DFT results

C$_{4}$Si$_{3}$ (P4$_{2}$/mnm, No. 136) by HSE06 → calculated direct band gap 1.96 eV, density ρ 3.04 g/cm^3, E$_{hull}$ (compound itself excluded from the hull) 353 meV per atom
Al$_{2}$N$_{2}$Sc$_{3}$ (I4/mmm, No. 139) by r²SCAN → K$_{0}$ 129 GPa
AsCdHO$_{6}$Te (P2$_{1}$, No. 4) by vdW-DF-cx → mean atomic volume 13 A^3/atom
Ra3SnO (P63/mmc) by HSE06 → calculated E$_{gap}$ 0.6 eV
RbHf6N7 (P3m1) by r²SCAN → elastic shear modulus 124 GPa, modulus of elasticity 308 GPa
AlCa$_{2}$CuO$_{3}$S (P4/nmm, No. 129), gap: HSE06, wavelength: 589, thickness: 500 by r²SCAN with independent particles and HSE06's gap, at long wavelengths → independent-particle refractive index in the long-wavelength limit 2.13, zero-frequency birefringence at the independent-particle level 0.039
Ba$_{8}$Ca$_{7}$GdMo$_{7}$O$_{48}$Sr$_{8}$Ta (P1, No. 1) by r²SCAN (remark: the magnetic order is undecided) → net spin moment 0.1 μ_B/atom
AlAuPd$_{2}$ (201) (P4/mbm, No. 127) by r²SCAN → WF 4.8 eV